{"formula": "ordered Mg0.2Zn0.8O", "sg": "P3m1", "case": "native magnesium interstitial (Mg_i)", "xc": "r2SCAN with HSE06 band edges", "remark": "further charges may be stable", "transition level above valence band (+2/+1) [eV]": 2.50, "transition level below conduction band (+2/+1) [eV]": 0.22, "transition level above valence band (+1/0) [eV]": 2.67, "transition level below conduction band (+1/0) [eV]": 0.05}
{"formula": "α-germanium monotelluride", "sg": "R3m", "case": "lanthanum on the germanium site (LaGe)", "xc": "DD-RSH-CAM", "remark": "further charges may be stable", "transition level above valence band (+1/0) [eV]": 0.56, "transition level below conduction band (+1/0) [eV]": 0.00}
{"formula": "pyrite-type GeN2", "sg": "Pa-3", "case": "N vacancy", "xc": "DD-RSH-CAM", "transition level above valence band (-1/-3) [eV]": 3.07, "transition level below conduction band (-1/-3) [eV]": 1.03}
{"formula": "ordered Hf0.5Zr0.5O2", "sg": "Pc", "case": "tungsten–vacancy complex (WHf–VO), ordered alloy structure", "xc": "PBE0", "remark": "some electrons of W_Hf–v_O(-3) may be the host's own", "transition level above valence band (-2/-3) [eV]": 5.33}
{"formula": "MgBaO2", "sg": "P4/nmm", "case": "chlorine on the oxygen site (ClO), Wyckoff 2c, x = 0.25, y = 0.25, z = 0.66", "xc": "r2SCAN with HSE06 band edges", "transition level above valence band (+1/0) [eV]": 4.17, "transition level below conduction band (+1/0) [eV]": 0.02}
{"formula": "monoclinic hafnium dioxide", "case": "scandium on the hafnium site (ScHf)", "xc": "HSE", "remark": "the host may rearrange around Sc_Hf(+1)", "transition level above valence band (+1/0) [eV]": 0.27, "transition level below conduction band (+1/0) [eV]": 5.42}
{"formula": "ordered W0.5Mo0.5S2", "sg": "Amm2", "case": "tungsten-site vacancy (VW)", "xc": "r2SCAN+rVV10 with HSE06 band edges", "remark": "further charges may be stable", "transition level above valence band (0/-1) [eV]": 0.40, "transition level below conduction band (0/-1) [eV]": 1.13, "transition level above valence band (-1/-2) [eV]": 0.79, "transition level below conduction band (-1/-2) [eV]": 0.74, "transition level above valence band (-2/-3) [eV]": 1.30, "transition level below conduction band (-2/-3) [eV]": 0.23}
{"formula": "stannite copper zinc silicon sulfide", "case": "aluminum on the zinc site (AlZn)", "xc": "DD-RSH-CAM", "transition level above valence band (+1/0) [eV]": 2.75, "transition level below conduction band (+1/0) [eV]": 0.42, "transition level above valence band (0/-1) [eV]": 3.15, "transition level below conduction band (0/-1) [eV]": 0.03}
{"formula": "CdCu2GeSe3S", "sg": "Cm", "case": "lithium on the cadmium site (LiCd)", "xc": "HSE", "transition level above valence band (0/-1) [eV]": 0.04, "transition level below conduction band (0/-1) [eV]": 0.98}
{"formula": "orthorhombic yttrium cobaltite", "case": "magnesium on the yttrium site (MgY)", "xc": "HSE", "remark": "further charges may be stable", "transition level above valence band (0/-1) [eV]": 0.91, "transition level below conduction band (0/-1) [eV]": 2.26}
{"formula": "YAM (yttrium aluminum monoclinic)", "case": "nitrogen on the oxygen site (NO), site multiplicity 4, Wyckoff letter e, coordinates 0.11 0.74 0.54", "xc": "HSE", "remark": "further charges may be stable", "transition level above valence band (+3/+2) [eV]": 1.01, "transition level below conduction band (+3/+2) [eV]": 5.12, "transition level above valence band (+2/+1) [eV]": 1.96, "transition level below conduction band (+2/+1) [eV]": 4.17, "transition level above valence band (+1/0) [eV]": 2.27, "transition level below conduction band (+1/0) [eV]": 3.86}
{"formula": "Ag4K2S3", "sg": "C2/m", "case": "sulfur-site vacancy (VS), 4i Wyckoff site with reduced coordinates (0.03, 0, 0.78)", "xc": "r2SCAN with HSE06 band edges", "remark": "further charges may be stable", "transition level above valence band (+2/0) [eV]": 0.31, "transition level below conduction band (+2/0) [eV]": 0.57}